First-principles data

* tetragonal Mg2 O3 Zn1 (P42/mmc), Al_Zn defect, 1 in 8: LDA (remark: doubtful: it includes the strain energy of another functional's geometry) substitution energy -2.9 eV
* tetragonal Al1 Ge4 Pt3 Y2 (P-4m2), In_Ge defect (site 3 of 3), 1 in 16: HSE06 substitution energy 1.1 eV